DFT results

| Formula | Symmetry | Functional | Result |
|---|---|---|---|
| Co2GaSbV2 | #122 | r2SCAN shifted to the HSE06 gap | long-wavelength index of refraction 4.70; ε_inf 22.1; real refractive index (589 nm) 8.63; long-wavelength birefringence 0.006; optical birefringence at 589 nm 0.465; optical absorption edge at 1 μm⁻¹ (direct transitions only) 1.76 eV |
| MnO5Zn4 | #156 | r2SCAN+U | mean atoms-in-molecules (AIM) charge on Zn 1.28 e; mean atoms-in-molecules (AIM) charge on Mn 1.43 e; mean atoms-in-molecules (AIM) charge on O -1.31 e |
| Au2BiPb | #38 | r²SCAN | reflectance at 450 nm 64 %; reflectance at 550 nm 67 %; reflectance at 633 nm 72 %; reflectance at 650 nm 73 % |
| Cr3O24Ta8 | #25 | r2SCAN+U | n(Cr 3d) per atom summed over filled states 4.1; occupied Cr 3d band center relative to the Fermi level -4.28 eV; n(Ta 5d) per atom summed over filled states 2.3; occupied Ta 5d band center relative to the Fermi level -6.96 eV; n(O 2p) per atom summed over filled states 4.9; occupied O 2p band center relative to the Fermi level -5.82 eV |
| Au3Y7 | #186 | r²SCAN | N(EF) with SOC 0.89 per eV per atom |
| Al2Mg3Y3Zn | #189 | r²SCAN | reflectance at 450 nm 56 %; reflectance at 550 nm 67 %; reflectance at 633 nm 64 %; reflectance at 650 nm 63 % |
| CoGe2Hf6 | #189 | r²SCAN | worst-axis resistivity scaling figure of merit ρ0 × λ 29.0 ×10⁻¹⁶ Ω m² |
| Mn3Ta2Ti | #123 | r²SCAN | n(Ti 3d) per atom summed over filled states 2.9; occupied Ti 3d band center relative to the Fermi level -1.67 eV; n(Ta 5d) per atom summed over filled states 4.1; occupied Ta 5d band center relative to the Fermi level -2.63 eV; n(Mn 3d) per atom summed over filled states 6.0; occupied Mn 3d band center relative to the Fermi level -1.59 eV |
| Ga3La2Rh4Sn | #115 | r²SCAN | n(Sn 5p) per atom summed over filled states 2.5; occupied Sn 5p band center relative to the Fermi level -3.31 eV |
| Br8Cd3Cu2 | #12 | r2SCAN+rVV10 | energy above the hull (EAH) 18 meV per atom; cohesive energy per atom 2.67 eV/atom; ρ_calc 5.28 g/cm³ |
| Al3As5Ba3 | #167 | r2SCAN+rVV10 | formation energy per atom -1.09 eV/atom |
| CrTiTaO6 | P42nm | r2SCAN+U | hole effective mass in the ab plane 6.1 mₑ; m*h,∥c 8.5 mₑ |